DFT results

Task: estimate the DFT (PBEsol) result for hexagonal Ti<sub>3</sub>AlN<sub>2</sub> (titanium aluminum nitride) (space group P6<sub>3</sub>/mmc).
Answer: stiffness matrix element C33 340.2 GPa, stiffness matrix element C44 145.3 GPa, Poisson's ratio (Hill) 0.213, longitudinal sound velocity v<sub>l</sub> (polycrystalline) 8.855 km s⁻¹, aggregate shear-wave velocity V<sub>S</sub> 5.346 km s⁻¹ and Debye temperature derived from elastic moduli 775.9 K

Task: estimate the DFT (PBEsol) result for tetragonal Zr<sub>2</sub>NiAs<sub>4</sub> (zirconium nickel arsenide) (space group P-4m2).
Answer: volume per atom 17.5 Å³ per atom

Q: What does WC give for sphalerite-type CdSe (uniaxially strained by -1.6% along [111])?
A: The ΔE vs. the undeformed cell is 1.676 meV per atom and the uniaxial stress (+ tensile, − compressive) is -0.897 GPa.

Task: estimate the HSE06 hybrid DFT result for trigonal Ga<sub>5</sub>AlSb<sub>4</sub>As<sub>2</sub> (space group P3m1).
Answer: bulk modulus 55 GPa

Q: What does rVV10 give for monoclinic ordered In<sub>1.5</sub>Al<sub>0.5</sub>S<sub>3</sub> (space group Cm) (+3.6% shear deformation between [100] and [010]) (remark: doubtful: the cells may differ in a second way, such as a distortion that only some of them made, so their differences needn't come from the stated change)?
A: The ΔE vs. the undeformed cell is 0.583 meV per atom and the shear stress τ is 0.794 GPa.

Task: estimate the MACE-MPA-0 (machine-learned potential) result for rhombohedral Ba<sub>2</sub>AuO<sub>2</sub>Br (space group R-3m).
Answer: frequency of the lowest Γ-point optical mode (negative values denote imaginary frequencies) 35.20 1/cm

Task: estimate the rSCAN result for trigonal Ba-Mg-Au compound Ba<sub>2</sub>MgAu (space group P3m1).
Answer: calculated band gap E<sub>g</sub> 0.00 eV

Task: estimate the r2SCAN+D3(BJ) result for rhombohedral Rb<sub>2</sub>ZrCl<sub>6</sub> (rubidium zirconium chloride) (space group R-3) (under biaxial strain of +1.2% in the (11-20) plane).
Answer: frequency of the lowest Γ-point optical mode (negative values denote imaginary frequencies) 14.82 1/cm

Q: What does PET-OMAD-S (machine-learned potential) give for Ba2NCl (space group R-3m)?
A: The volume per atom is 27.0 Å³ per atom.

Task: estimate the r2SCAN meta-GGA result for L21 MnCo<sub>2</sub>Si (under biaxial strain of +3% in the (110) plane).
Answer: calculated density 7.366 g cm⁻³, average nearest-neighbor distance 2.407 Å, minimum first-shell coordination distance d<sub>min</sub> of Co 2.401 Å, maximum first-shell Co–neighbour separation r<sub>max</sub> 2.500 Å and perpendicular strain ε<sub>⊥</sub> along the (110) normal -1.943 %

Q: What does MACE-MPA-0 (machine-learned potential) give for tetragonal FeCo<sub>2</sub>AlC (iron cobalt aluminum carbide) (space group P4/mmm) (under biaxial strain of -2% in the (100) plane)?
A: The ΔE vs. the undeformed cell is 12.70 meV per atom and the mean in-plane stress σ<sub>∥</sub> (positive = tensile) is -10.45 GPa.

When unstrained MgTe (β, wurtzite, P63mc) is measured, the band gap is 3.49 eV (direct).
Task: estimate the HSE12s result for wurtzite MgTe (space group P6<sub>3</sub>mc) (+1.5% (0001) biaxial strain, out-of-plane dimension fixed).
Answer: calculated band gap E<sub>g</sub> 3.14 eV

Q: What does DFT (PBEsol) give for InAl2P3 (space group I-4m2) (+1% uniaxial strain along [001])?
A: The frequency of the lowest Γ-point optical mode (negative values denote imaginary frequencies) is 85.07 1/cm, the average lattice thermal conductivity at room temperature is 28.84 W/mK, the κ<sub>L</sub> (⊥ c, 300 K) is 33.39 W/mK and the directionally averaged lattice thermal conductivity at room temperature without isotope scattering is 28.90 W/mK.

Task: estimate the r2SCAN+SOC result for Ta3Cr (space group P4/mmm) (+1% biaxial strain in the (100) plane).
Answer: volume per atom 16.5 Å³ per atom

Q: What does r2SCAN meta-GGA give for V6CoPd (space group Pm-3)?
A: The calculated density is 7.526 g cm⁻³, the average nearest-neighbor distance is 2.374 Å, the a-axis length is 4.702 Å and the mean bond length between the Co site and its 12 nearest neighbours is 2.615 Å.

Q: What does r2SCAN meta-GGA give for orthorhombic ordered Mg<sub>0.8</sub>Zn<sub>0.2</sub>O (space group Immm) (under biaxial strain of -1% in the (010) plane)?
A: The average lattice thermal conductivity at room temperature is 22.49 W/mK and the directionally averaged lattice thermal conductivity at room temperature without isotope scattering is 23.49 W/mK.